PBEsol ΔSCF on r2SCAN geometries run on diamond-cubic Ge (Fd-3m), interstitial F next to interstitial F, at the measured lattice, charge 0, atom: Ge with 2 F at 1.94 to 2.15 Å and 3 Ge at 2.42 to 2.44 Å, 1.9 Å from the defect (remark: such values missed their lab check; one k-point can split like atoms by about 0.3 eV) finished: Ge 2p BE shift vs. pristine crystal = 0.63 eV